Mobile electrons in Ag1 As1 Pt1 S2 (space group #36) was studied in HSE06 + SOC, where its Seebeck coefficient at room temperature and a carrier concentration of 1e+18 cm⁻³ equals -426 μV/K, its Seebeck coefficient at room temperature and a carrier concentration of 1e+19 cm⁻³ equals -239 μV/K, its Seebeck coefficient at room temperature and a carrier concentration of 1e+20 cm⁻³ equals -111 μV/K and its Seebeck coefficient at room temperature and a carrier concentration of 1e+21 cm⁻³ equals -50 μV/K. Mobile electrons in As2 Th1 (space group #62) was studied in HSE06 + SOC, where its Seebeck coefficient at room temperature and a carrier concentration of 1e+18 cm⁻³ equals 23 μV/K, its Seebeck coefficient at room temperature and a carrier concentration of 1e+19 cm⁻³ equals 21 μV/K, its Seebeck coefficient at room temperature and a carrier concentration of 1e+20 cm⁻³ equals 3 μV/K and its Seebeck coefficient at room temperature and a carrier concentration of 1e+21 cm⁻³ equals -23 μV/K. Mobile electrons in Br9 Rb3 Sb2 (space group #164) was studied in r2SCAN + SOC, where its Seebeck coefficient at room temperature and a carrier concentration of 1e+18 cm⁻³ equals -569 μV/K, its Seebeck coefficient at room temperature and a carrier concentration of 1e+19 cm⁻³ equals -372 μV/K, its Seebeck coefficient at room temperature and a carrier concentration of 1e+20 cm⁻³ equals -183 μV/K and its Seebeck coefficient at room temperature and a carrier concentration of 1e+21 cm⁻³ equals -34 μV/K. Within HSE06 + SOC, hole carriers in Ca1 F6 Zn2 (space group #12) is found to have a Seebeck coefficient at room temperature and a carrier concentration of 1e+18 cm⁻³ of 742 μV/K, a Seebeck coefficient at room temperature and a carrier concentration of 1e+19 cm⁻³ of 544 μV/K, a Seebeck coefficient at room temperature and a carrier concentration of 1e+20 cm⁻³ of 347 μV/K and a Seebeck coefficient at room temperature and a carrier concentration of 1e+21 cm⁻³ of 157 μV/K. Hole carriers in H6 Ru1 Sr2 (space group #225) was studied in HSE06 + SOC (remark: The holes are so heavy that they may hop rather than move in bands, which the calculation assumes), where its Seebeck coefficient at room temperature and a carrier concentration of 1e+18 cm⁻³ equals 798 μV/K, its Seebeck coefficient at room temperature and a carrier concentration of 1e+19 cm⁻³ equals 600 μV/K, its Seebeck coefficient at room temperature and a carrier concentration of 1e+20 cm⁻³ equals 402 μV/K and its Seebeck coefficient at room temperature and a carrier concentration of 1e+21 cm⁻³ equals 206 μV/K. Mobile electrons in Ge1 O3 Sn1 (space group #14) was studied in HSE06 + SOC, where its Seebeck coefficient at room temperature and a carrier concentration of 1e+18 cm⁻³ equals -428 μV/K, its Seebeck coefficient at room temperature and a carrier concentration of 1e+19 cm⁻³ equals -235 μV/K and its Seebeck coefficient at room temperature and a carrier concentration of 1e+20 cm⁻³ equals -81 μV/K. Mobile electrons in Bi1 S3 Sb1 (space group #62) was studied in r2SCAN + SOC (remark: The undoped crystal's own electrons and holes change the coefficient by 10 μV/K or more up to 10¹⁸ per cm³ at 900 K, and the second set's often at heavier doping and lower temperature too. Those values hang on the gap, and on giving electrons and holes the same relaxation time. r2SCAN usually makes a gap too narrow. HSE06 gives these bands a gap of 1.39 eV), where its Seebeck coefficient at room temperature and a carrier concentration of 1e+18 cm⁻³ equals -475 μV/K, its Seebeck coefficient at room temperature and a carrier concentration of 1e+19 cm⁻³ equals -282 μV/K, its Seebeck coefficient at room temperature and a carrier concentration of 1e+20 cm⁻³ equals -120 μV/K and its Seebeck coefficient at room temperature and a carrier concentration of 1e+21 cm⁻³ equals -9 μV/K. Electrons in HgCd5O6 (space group C2/m) was studied in r2SCAN + SOC (remark: The undoped crystal's own electrons and holes change the coefficient by 10 μV/K or more up to 10²⁰ per cm³ at 300 K, up to 10²⁰ at 600 K and up to 10²⁰ at 900 K, and the second set's often at heavier doping and lower temperature too. Those values, of which some even have their sign reversed, hang on the overlap, and on giving electrons and holes the same relaxation time. r2SCAN can close a real gap), where its Seebeck coefficient at room temperature and a carrier concentration of 1e+18 cm⁻³ equals 3 μV/K, its Seebeck coefficient at room temperature and a carrier concentration of 1e+19 cm⁻³ equals 0 μV/K and its Seebeck coefficient at room temperature and a carrier concentration of 1e+20 cm⁻³ equals -21 μV/K. Mobile electrons in Ba1 Mo2 O12 P2 (space group #14) was studied in r2SCAN + SOC (remark: The electrons are so heavy that they may hop rather than move in bands, which the calculation assumes), where its Seebeck coefficient at room temperature and a carrier concentration of 1e+18 cm⁻³ equals -760 μV/K, its Seebeck coefficient at room temperature and a carrier concentration of 1e+19 cm⁻³ equals -562 μV/K, its Seebeck coefficient at room temperature and a carrier concentration of 1e+20 cm⁻³ equals -363 μV/K and its Seebeck coefficient at room temperature and a carrier concentration of 1e+21 cm⁻³ equals -166 μV/K. Within HSE06 + SOC, hole carriers in In2 Mg3 Se6 (space group #146) is found to have a Seebeck coefficient at room temperature and a carrier concentration of 1e+18 cm⁻³ of 533 μV/K, a Seebeck coefficient at room temperature and a carrier concentration of 1e+19 cm⁻³ of 338 μV/K, a Seebeck coefficient at room temperature and a carrier concentration of 1e+20 cm⁻³ of 160 μV/K and a Seebeck coefficient at room temperature and a carrier concentration of 1e+21 cm⁻³ of 50 μV/K. Within HSE06 + SOC, mobile electrons in Ba2 Bi1 Ca2 S1 Sb1 (space group #107) is found to have a Seebeck coefficient at room temperature and a carrier concentration of 1e+18 cm⁻³ of -335 μV/K, a Seebeck coefficient at room temperature and a carrier concentration of 1e+19 cm⁻³ of -155 μV/K and a Seebeck coefficient at room temperature and a carrier concentration of 1e+20 cm⁻³ of -50 μV/K. Within HSE06 + SOC, mobile electrons in low-temperature monoclinic BaBiO3 (space group #14) is found to have a Seebeck coefficient at room temperature and a carrier concentration of 1e+18 cm⁻³ of -337 μV/K, a Seebeck coefficient at room temperature and a carrier concentration of 1e+19 cm⁻³ of -170 μV/K and a Seebeck coefficient at room temperature and a carrier concentration of 1e+20 cm⁻³ of -72 μV/K.